Calculated properties

We ran r2SCAN+rVV10 on the reaction B(C2H5)2* → BH(C2H5)* + C2H4(g) (β-hydride elimination; the group's β H atom goes to the B atom that bore the alkyl) at the two atoms of one dimer (Si-B(C2H5)2 and Si-H) on otherwise hydrogen-terminated Si(001)-2×1 surface (2.36 nm² cell) and found that its ZPE correction to the reaction energy, to the separated products is -0.19 eV.
We ran r2SCAN+rVV10 on the reaction I* + H* → HI(g) (recombinative desorption) at two top atoms that face each other across a trough (Ge-I and Ge-H) on otherwise H-covered Ge(110) (1.36 nm² cell) and found that its ZPE correction to the reaction energy, with separated products as the final state is -0.09 eV.
When the etch step (*Ge)2SiCl2 → the surface without it + SiCl2(g) (SiCl2 leaving; once the site has reacted with 1 HCl) on Si₀.₅Ge₀.₅(100)-2×1 with one Cl saturating the dangling bond of each dimer atom (at the Si that starts bonded to Cl at 2.05, Cl at 2.07, Ge at 2.40 and Ge at 2.41 Å, whose 2.41 Å bond breaks, whose 2.40 Å bond breaks, 1.22 nm² cell) is calculated with r2SCAN+rVV10 (remark: includes the strain of a crowded layer; one random arrangement of the alloy), the ZPE correction to the reaction energy, separated products is -0.08 eV.
When the etch step *TaCl + *Cl → TaCl2(g) (the Ta is an adatom, and takes Cl from the terrace) on Ta(110) with 0.8 Cl/nm² on the terrace (1.23 nm² cell) is calculated with r2SCAN+rVV10 (remark: the open-shell product is less sure), the ZPE correction to ΔEr to the separated products is -0.04 eV.
When the ligand transfer F* + Sn(acac)2 → acac* + SnF(acac), which hands acac to a top Hf atom (originally bonded to 6 F) on amorphous-phase HfF₄ (1.39 nm² cell) is calculated with r2SCAN+rVV10 (remark: one site of one small amorphous model), the change in zero-point energy from the separated reactants to the separated products is 0.00 eV.